According to DFT-PBEsol, an In_Sc center (site 1 of 3) in Sc₅YN₆ in P2/m, monoclinic (1 of 10 replaced) has a computed largest spacing between adjacent energy levels near the Fermi level of 0.221 eV and a computed energy separation between the highest filled and lowest empty states of 0.221 eV. At the DFT-PBE level, ordered Sn₀.₂Si₀.₈C in P3m1, trigonal shows a computed largest spacing between adjacent energy levels near the Fermi level of 0.879 eV and a computed energy separation between the highest filled and lowest empty states of 0.879 eV. According to HSE03, ordered Ga₀.₇₅Al₀.₂₅As₀.₇₅Sb₀.₂₅ in Pm, monoclinic has a computed largest spacing between adjacent energy levels near the Fermi level of 0.394 eV and a computed energy separation between the highest filled and lowest empty states of 0.394 eV. According to DFT-PBEsol, a N_C center (site 2 of 6) in SnSi₅C₆ in P3m1, trigonal (1 of 24 replaced) has a computed largest spacing between adjacent energy levels near the Fermi level of 0.369 eV and a computed energy separation between the highest filled and lowest empty states of 0.000 eV. According to DFT-PBEsol, Ge substituting for As in Al4P3As in I-42m (under -0.5% of biaxial strain in the (001) plane, 1 in 4) has a computed largest spacing between adjacent energy levels near the Fermi level of 0.816 eV and a computed energy separation between the highest filled and lowest empty states of 0.000 eV. According to DFT-PBE, ordered Zr₀.₅Hf₀.₂₅Ti₀.₂₅O₂ in Immm, orthorhombic has a computed largest spacing between adjacent energy levels near the Fermi level of 2.611 eV and a computed energy separation between the highest filled and lowest empty states of 2.611 eV. According to DFT-PBEsol, a neutral N vacancy in willemite-II Si3N4 in I-43d (28-atom cell) has a computed largest spacing between adjacent energy levels near the Fermi level of 1.784 eV and a computed energy separation between the highest filled and lowest empty states of 0.000 eV. In experiments on undoped Si3N4 (amorphous), the band gap is 5.0 eV (298 K). According to DFT-PBE, a Cᵢ⁰ center in ordered Ge₀.₂Si₀.₈C in I4̄m2, tetragonal (50 atoms per supercell) (remark: doubtful: the moment doesn't fit the electron count, so bands are partly filled on this k-mesh) has a computed largest spacing between adjacent energy levels near the Fermi level of 1.196 eV and a computed energy separation between the highest filled and lowest empty states of 0.000 eV. At the DFT-PBEsol level, a V_Cr⁰ center in O3-type CrNaS₂ (28 atoms per supercell) shows a computed largest spacing between adjacent energy levels near the Fermi level of 0.540 eV and a computed energy separation between the highest filled and lowest empty states of 0.000 eV. According to DFT-r2SCAN, ScBi2SbTe6 in Cm has a computed largest spacing between adjacent energy levels near the Fermi level of 0.641 eV and a computed energy separation between the highest filled and lowest empty states of 0.641 eV. At the DFT (LDA) level, V substituting for Si (site 2 of 2) in TiSiC2 in P3m1 (under +2% of biaxial strain in the (0001) plane (on the ordered crystal's own axes), 12.5% V) shows a computed largest spacing between adjacent energy levels near the Fermi level of 1.216 eV and a computed energy separation between the highest filled and lowest empty states of 0.000 eV. According to DFT-PBE, a Ta_Ag⁰ center in TaAgO₃ in R3̄c, rhombohedral (30 atoms per supercell) has a computed largest spacing between adjacent energy levels near the Fermi level of 0.854 eV and a computed energy separation between the highest filled and lowest empty states of 0.206 eV.